{"formula": "Sc3In2GaN6", "sg": "C2/m", "xc": "MACE-MPA-0+D3(BJ) (machine-learned potential)", "bulk modulus B0 [GPa]": 197}
{"formula": "Al2PAs", "sg": "C2", "xc": "PET-MAD-S 1.6 (machine-learned potential)", "bulk modulus B0 [GPa]": 73}